r²SCAN+rVV10 on rev-vdW-DF2 geometries gives an ordered monolayer of the amine C8H19N (R-NH2 → RNH2*, R = octyl) on clean palladium (111) surface (packing density 4.36 molecules/nm², 2 per supercell) (remark: not checked against measurements; r2SCAN+rVV10's magnetism here may be an artefact) a reaction energy per molecule (from the uncoated surface and the gas, negative if favourable) of -1.62 eV and a work function of the uncoated surface of 5.34 eV.